DFT results

Crystal & Symmetry & Method & Remark & ΔH$_f$ [eV/atom] \\
\hline
SrCaRh2Zn & Imm2 & r²SCAN+rVV10 & - & -0.39 \\
Ca1 Cu1 La1 & Cmcm, #63 & optB86b-vdW & doubtful: it includes the strain energy of another functional's geometry & -0.09 \\
Ag2 Ti1 & P6/mmm, #191 & r2SCAN & - & 0.11 \\
Co1 Nb1 Ru1 Si2 & I$\bar{4}$m2, #119 & RPA@PBEsol & doubtful: it includes the strain energy of another functional's geometry & -0.40 \\
Br3 I1 O2 W2 & P1, #1 & rVV10 & doubtful: it relaxed to a cell whose proportions differ from the given one's by over 8% & -1.25 \\
Ga1 Li1 S2 & P$\bar{4}$m2, #115 & PBEsol & - & -1.03 \\
Zr2NiGe & P21/m & AM05 & doubtful: it includes the strain energy of another functional's geometry & -0.69 \\
Al2 Ga3 P3 Se3 & Pm, #6 & LDA & - & -0.56 \\
TiPtAg & P4/nmm & HSE06 & - & -0.60 \\
Ag2 Ca1 Se4 & I4$_1$/a, #88 & TM & - & -0.48 \\
I2 K2 Na1 O1 Rb1 & I4mm, #107 & r2SCAN & - & -1.53 \\
Hf1 V10 Zr1 & C2/m, #12 & PBEsol & - & 0.13 \\
Mn1 Pt10 W1 & C2/m, #12 & PBEsol & not the ground state & -0.23 \\
Hf1 Nb2 Te6 & P$\bar{3}$1m, #162 & rVV10 & - & -0.47 \\
Ag1 Br6 Cs2 Lu1 & Fm$\bar{3}$m, #225 & TPSS & doubtful: it includes the strain energy of another functional's geometry & -1.67 \\
Al2 Ru1 Ti1 & F$\bar{4}$3m, #216 & LDA & - & -0.56 \\
Hf1 Se3 Te3 Zr2 & P31m, #157 & PET-OMAD-S (machine-learned potential) & doubtful: it includes the strain energy of another functional's geometry & -1.10 \\
Ga1 In5 Sb6 & P$\bar{4}$m2, #115 & AM05 & doubtful: it includes the strain energy of another functional's geometry & -0.09 \\
Al1 Cu2 Pt1 & Pmm2, #25 & r2SCAN & - & -0.46 \\
SnTeS4 & P2/m & PET-MAD-S 1.6+D3(BJ) (machine-learned potential) & - & -0.31 \\
Ag1 Mg1 Sn1 & P6$_3$/mmc, #194 & r²SCAN+SOC & - & -0.03 \\
Al1 C1 Mn4 & I422, #97 & PBEsol & - & 0.25 \\
O7 Sc2 Sr3 & I4/mmm, #139 & LDA & - & -3.37 \\
Pt5Cu4 & I4/mmm & r²SCAN+rVV10+SOC & - & -0.10 \\